We ran GGA-PBEsol on orthorhombic Ag5NiPt2 in Cmmm, no. 65 and found that its mixing enthalpy with respect to Cmmm Pt3Ag5 and Cmmm Ni3Ag5 is -20.47 meV per atom, its Hill-averaged Poisson ratio is 0.386, its polycrystalline longitudinal elastic wave velocity v_l is 4.021 km/s, its speed of sound (shear waves, polycrystal) is 1.731 km/s and its θ_D from elastic constants is 234.1 K.